Calculated properties

the Langmuir–Hinshelwood step cyclo[C(CC)CHCHCHCHCH](a) + O(a) → cyclo[C(CC)CCHCHCHCH](a) + OH(a) over Mo(111) was studied in harmonic transition-state theory on r2SCAN+rVV10//rev-vdW-DF2 (remark: the same calculation in rev-vdW-DF2 missed its lab check on barriers), where its base-10 logarithm of the per-site forward rate constant in s⁻¹ at 200 °C and unit coverages equals 0.6, its base-10 logarithm of the per-site forward rate constant in s⁻¹ at 300 °C and unit coverages equals 2.7, its base-10 logarithm of the per-site forward rate constant in s⁻¹ at 400 °C and unit coverages equals 4.3 and its base-10 logarithm of the per-site reverse rate constant in s⁻¹ at 300 °C and unit coverages equals 4.0.
Within harmonic transition-state theory on RPBE//rev-vdW-DF2, the reaction CNH2* → CNH* + H* on Cu(111) is found to have a base-10 logarithm of the forward reaction rate constant in s⁻¹ at 200 °C of -2.2, a base-10 logarithm of the forward reaction rate constant in s⁻¹ at 300 °C of 0.5, a base-10 logarithm of the forward reaction rate constant in s⁻¹ at 400 °C of 2.4 and a base-10 logarithm of the per-site reverse rate constant in s⁻¹ at 300 °C and unit coverages of -1.1.
the reaction CH2C(C)CH* → CH2CC* + CH* on Ru(0001) precovered with 3.9 O per nm² (1.02 nm² cell) was studied in harmonic transition-state theory on r2SCAN+rVV10//rev-vdW-DF2 (remark: the same calculation in rev-vdW-DF2 missed its lab check on clean surfaces' barriers), where its base-10 logarithm of the forward reaction rate constant in s⁻¹ at 200 °C equals 4.5, its base-10 logarithm of the forward reaction rate constant in s⁻¹ at 300 °C equals 6.1, its base-10 logarithm of the forward reaction rate constant in s⁻¹ at 400 °C equals 7.2 and its base-10 logarithm of the per-site reverse rate constant in s⁻¹ at 300 °C and unit coverages equals 2.1.
the reaction Ir(EtCp)(chd)* → Ir(cyclo[C(CHCH3)CHCHCHCH])(chd)* + H* on Ir(211) (chd: 1,3-cyclohexadiene) was studied in harmonic transition-state theory on RPBE//rev-vdW-DF2 (remark: the saddle is mainly another motion than the bond's breaking), where its base-10 logarithm of the forward reaction rate constant in s⁻¹ at 200 °C equals 8.4, its base-10 logarithm of the forward reaction rate constant in s⁻¹ at 300 °C equals 9.1, its base-10 logarithm of the forward reaction rate constant in s⁻¹ at 400 °C equals 9.5, its base-10 logarithm of the per-site reverse rate constant in s⁻¹ at 300 °C and unit coverages equals -1.5 and its base-10 logarithm of the reactive sticking coefficient at 300 °C equals 0.0.
the surface reaction C2H2* → CHC* + H* on the Al-terminated γ-TiAl(110) surface was studied in harmonic transition-state theory on RPBE//rev-vdW-DF2, where its base-10 logarithm of the forward reaction rate constant in s⁻¹ at 200 °C equals 8.4, its base-10 logarithm of the forward reaction rate constant in s⁻¹ at 300 °C equals 9.2, its base-10 logarithm of the forward reaction rate constant in s⁻¹ at 400 °C equals 9.8, its base-10 logarithm of the per-site reverse rate constant in s⁻¹ at 300 °C and unit coverages equals 6.3 and its base-10 logarithm of the reactive sticking coefficient at 300 °C equals 0.0.
Within harmonic transition-state theory on optB88-vdW//rev-vdW-DF2, the elementary step AlH(CH2CHCH2)* → AlH* + CH2CHCH2* on IrAl(110) with mixed Al/Ir termination (remark: the same calculation in rev-vdW-DF2 missed its lab check on barriers) is found to have a base-10 logarithm of the forward reaction rate constant in s⁻¹ at 200 °C of 7.8, a base-10 logarithm of the forward reaction rate constant in s⁻¹ at 300 °C of 8.7, a base-10 logarithm of the forward reaction rate constant in s⁻¹ at 400 °C of 9.3 and a base-10 logarithm of the per-site reverse rate constant in s⁻¹ at 300 °C and unit coverages of 6.1.
Within harmonic transition-state theory on rev-vdW-DF2, SiH3Cl* → SiH2Cl* + H* on the Si-terminated TaSi2(10-12) surface (remark: this method missed its lab check on barriers; it probably has a faster way to split) is found to have a base-10 logarithm of the forward reaction rate constant in s⁻¹ at 200 °C of 13.0, a base-10 logarithm of the forward reaction rate constant in s⁻¹ at 300 °C of 13.1, a base-10 logarithm of the forward reaction rate constant in s⁻¹ at 400 °C of 13.1, a base-10 logarithm of the per-site reverse rate constant in s⁻¹ at 300 °C and unit coverages of 9.5 and a base-10 logarithm of the reactive sticking coefficient at 300 °C of 0.0.
the reaction SiBr3I* → SiBr3* + I* on Si-terminated ZrSi2(021) (axes c < a < b) was studied in harmonic transition-state theory on r2SCAN+rVV10//rev-vdW-DF2 (remark: the same calculation in rev-vdW-DF2 missed its lab check on barriers; the saddle is mainly another motion than the bond's breaking), where its base-10 logarithm of the forward reaction rate constant in s⁻¹ at 200 °C equals 11.5, its base-10 logarithm of the forward reaction rate constant in s⁻¹ at 300 °C equals 11.6, its base-10 logarithm of the forward reaction rate constant in s⁻¹ at 400 °C equals 11.8, its base-10 logarithm of the per-site reverse rate constant in s⁻¹ at 300 °C and unit coverages equals -6.2 and its base-10 logarithm of the reactive sticking coefficient at 300 °C equals -0.2.
Within harmonic transition-state theory on r2SCAN+rVV10//rev-vdW-DF2, the reaction Rh(acac)* + O* → Rh(CH3C(O)CHC(CH2)O)* + OH* on Rh(211) (acac: acetylacetonate) (remark: the same calculation in rev-vdW-DF2 missed its lab check on barriers; the slab's lower magnetic state isn't used) is found to have a base-10 logarithm of the per-site forward rate constant in s⁻¹ at 200 °C and unit coverages of 2.8, a base-10 logarithm of the per-site forward rate constant in s⁻¹ at 300 °C and unit coverages of 4.4, a base-10 logarithm of the per-site forward rate constant in s⁻¹ at 400 °C and unit coverages of 5.6 and a base-10 logarithm of the per-site reverse rate constant in s⁻¹ at 300 °C and unit coverages of -2.0.
Within harmonic transition-state theory on optB88-vdW//rev-vdW-DF2, the decomposition of chemisorbed or physisorbed CHNH to surface-bound HCN and H on N/Ti-terminated TiN(100) (remark: the same calculation in rev-vdW-DF2 missed its lab check on barriers) is found to have a base-10 logarithm of the forward reaction rate constant in s⁻¹ at 200 °C of -2.2, a base-10 logarithm of the forward reaction rate constant in s⁻¹ at 300 °C of 0.6, a base-10 logarithm of the forward reaction rate constant in s⁻¹ at 400 °C of 2.5 and a base-10 logarithm of the per-site reverse rate constant in s⁻¹ at 300 °C and unit coverages of 6.5.
the splitting of surface-bound CH3CHCH into surface-bound CH2CHCH and one hydrogen adatom on the silicon/titanium-terminated (131) face of C54 TiSi2 (a-axis shortest, c-axis longest) was studied in harmonic transition-state theory on rev-vdW-DF2 (remark: this method missed its lab check on barriers), where its base-10 logarithm of the forward reaction rate constant in s⁻¹ at 200 °C equals 10.4, its base-10 logarithm of the forward reaction rate constant in s⁻¹ at 300 °C equals 10.9, its base-10 logarithm of the forward reaction rate constant in s⁻¹ at 400 °C equals 11.2 and its base-10 logarithm of the per-site reverse rate constant in s⁻¹ at 300 °C and unit coverages equals 10.6.
Within harmonic transition-state theory on r2SCAN+rVV10//rev-vdW-DF2, CH3CH2C* → CH3CHC* + H* on the Si-terminated Mo3Si(110) surface (remark: the same calculation in rev-vdW-DF2 missed its lab check on barriers) is found to have a base-10 logarithm of the forward reaction rate constant in s⁻¹ at 200 °C of 8.3, a base-10 logarithm of the forward reaction rate constant in s⁻¹ at 300 °C of 9.0, a base-10 logarithm of the forward reaction rate constant in s⁻¹ at 400 °C of 9.5 and a base-10 logarithm of the per-site reverse rate constant in s⁻¹ at 300 °C and unit coverages of 10.5.